{"formula": "gaseous SnHF2⁺", "case": "singlet, cation of: difluorohydridotin", "xc": "ωB97X-D3(BJ)", "zero point energy (ZPE) [eV]": 0.287}
{"formula": "a shorted capacitor of polar (Pca21) Hf0.5Zr0.5O2 (001) between Si-ended CoSi2(001) electrodes", "case": "8 cation planes thick, ordered alloy, fluorite-type CoSi2 strained to fit the film, abrupt single-domain model, polarization counted from cubic fluorite, with 1 O removed for each outermost cation at its top interface, polarized toward the top interface, at the interface that the polarization points toward", "xc": "r2SCAN+rVV10", "remark": "not checked against measurements; the electrode is strained by up to 5.1%; the film reconstructed here", "interface distance d from the film's terminal cations to the electrode's first atomic layer [Å]": 2.16, "first-layer buckling of the electrode [Å]": 0.02, "Q_Bader/A of the electrode's nearer half [e/nm²]": -6.27}
{"formula": "the gas-phase reaction Al(C2H5)2(MeCp) → AlH(C2H5)(MeCp) + C2H4", "xc": "rev-vdW-DF2//PBE0-D3(BJ)", "remark": "the same calculation in ωB97M-V missed its lab check", "298 K enthalpy of reaction [kJ/mol]": 105.0}
{"formula": "melt-quenched amorphous InGaZnO4 (quench rate 270 K/ps)", "case": "In atom (bonded to 6 O; to 5 O without the defect; 3.20 Å from the defect) at an O vacancy holding two H (charge +2; as one H on metal and a hydroxyl; the missing O was bonded to 3 Zn; nearest metals Zn at 1.8 Å, Zn at 2.2 Å, Zn at 2.5 Å, Zn at 3.2 Å and In at 3.7 Å)", "xc": "r2SCAN", "remark": "such values missed their lab check, which had only other elements; a learned potential made the glass", "QCC C_Q for In-115 [MHz]": -189, "electric-field-gradient (EFG) asymmetry η": 0.76}